Simulation summary

When N₃Br (space group #36) (at 4 GPa) is calculated with rev-vdW-DF2, the electron band mass is 1.37 m0.

When C4Se6 (space group P21/c) is calculated with r²SCAN+D3(BJ) (remark: doubtful), the electron band mass is 1.39 m0.

When Be₃Zn₄S₅Se₂ (space group #160) is calculated with DFT-r2SCAN, the electron band mass is 0.27 m0.

When MgPb₃Se₂Te₂ (space group #160) is calculated with DFT-PBEsol, the electron band mass is 0.20 m0.

When Na₂BeGeAs₂ (space group #156) is calculated with DFT (LDA), the electron band mass is 0.32 m0.

When Cd₄GeSiO₈ (space group #10) (+0.8% (010) biaxial strain) is calculated with DFT-HSE06, the electron band mass is 0.22 m0.

When InAl₂B₂Sb₄P (space group #44) is calculated with optPBE-vdW, the electron band mass is 0.20 m0.

When ZnCdTe₂ (space group #115) (uniaxially strained by -3% along [110]) is calculated with r²SCAN-L, the electron band mass is 0.10 m0.

We ran PBEsol+D3 on SnF₄ (space group #15) and found that its electron band mass is 0.51 m0.

We ran rVV10 on Si₂HCl₅ (space group #14) (remark: doubtful) and found that its electron band mass is 2.00 m0.

We ran DFT-PBEsol on LiAlHf2O6 (space group Pmm2) and found that its electron band mass is 0.49 m0.

When Bi₂CuAgO₄ (space group #187) is calculated with DFT-r2SCAN, the electron band mass is 0.43 m0.

We ran HSE06+D3(BJ) on Ga₃Se₂S (space group #156) and found that its electron band mass is 0.43 m0.

When NaLi₃Nb₄O₁₂ (space group #229) is calculated with r²SCAN+rVV10 (remark: doubtful), the electron band mass is 0.42 m0.

When HfZrPt₂AlBi (space group #82) (uniaxially strained by +2% along [001]) is calculated with DFT-PBEsol, the electron band mass is 0.67 m0.

When 2H-CuAlO₂ is calculated with AM05, the electron band mass is 0.64 m0.

When LiZnSeH (space group #166) is calculated with TASK, the electron band mass is 0.47 m0.

When Rn (space group P63/mmc) is calculated with HSE06+D3, the electron band mass is 0.37 m0.

We ran DFT-r2SCAN on CdMnSSe (space group #25) and found that its electron band mass is 0.11 m0.

We ran DFT-r2SCAN on BaSrHf₂O₆ (space group #160) (remark: doubtful) and found that its electron band mass is 0.48 m0.

When BaSrTiS₄ (space group #11) is calculated with DFT-PBEsol, the electron band mass is 1.04 m0.

When K₄Ag₃AuZr₂S₈ (space group #5) (uniaxially strained by +1.6% along [001]) is calculated with DFT-r2SCAN, the electron band mass is 0.40 m0.

We ran LDA+U on Sr₂ZrHfO₆ (space group #225) (lattice fixed to that of Sr₂ZrTiO₆) and found that its electron band mass is 0.44 m0.

When SnCdSe2 (space group P3m1) is calculated with DFT-PBEsol, the electron band mass is 0.21 m0.

We ran mBJ on RbAlSe2O8 (space group P-3m1) (at 12 GPa) and found that its electron band mass is 0.62 m0.

When Cs5CoSeO2 (space group P4/mmm) is calculated with DFT-r2SCAN, the electron band mass is 0.62 m0.

We ran r²SCAN+D3(BJ) on ZrS₂ (space group #186) (-1% (0001) biaxial strain) (remark: doubtful: the result may have an error that comes from the set-up or the analysis) and found that its electron band mass is 0.72 m0.

When Ag2ZnSiS4 (space group Pc) (+1.5% uniaxial strain along [010]) is calculated with DFT-PBEsol, the electron band mass is 0.19 m0.

When AgBC₄PN₃ (space group #160) (uniaxially strained by -1.2% along [112̄0]) is calculated with DFT-HSE06, the electron band mass is 3.28 m0.

We ran LAK on BaMgAg2As2O8 (space group P-3) and found that its electron band mass is 0.36 m0.

We ran DFT-r2SCAN on Cs₆GaBAs₄ (space group #5) and found that its electron band mass is 0.37 m0.

We ran DFT-r2SCAN on Mg₂Zn₃Se₄Te (space group #44) and found that its electron band mass is 0.16 m0.